Calculated properties

Compound  Space group  Case  Method  V/N [Å3/atom]
RbTl2Bi  Fm-3m, #225  biaxially strained by +0.8% in the (001) plane  CHGNet 0.3.0 (machine-learned potential)  36